DFT results

compound & symmetry & functional & result \\
\hline
orthorhombic Li3Cs3TeSe2 & Pmmn, No. 59 & HSEsol & magnetic moment per atom 0.00 Bohr magnetons per atom \\
tetragonal Cr2RbF6 & I-4m2, No. 119 & r2SCAN+U & atomic volume 14.7 Å³/atom \\